Crystal  Symmetry  Case  Method  Remark  O 1s core-level shift with respect to the site-averaged pristine bulk value [eV]
indium gallium zinc oxide (InGaZnO$_4$)  P2/m  oxygen–aluminum defect pair ($\mathrm{O_{i}}$–$\mathrm{Al_{Ga}}$), Ga and Zn ordered in rows, charge -2, atom: O with 1 Ga at 1.87 Å, 3 Zn at 1.98 to 2.15 Å and 1 O at 2.42 Å, part of the defect  HSE06 ΔSCF on r2SCAN geometries  such values missed their lab check  -2.20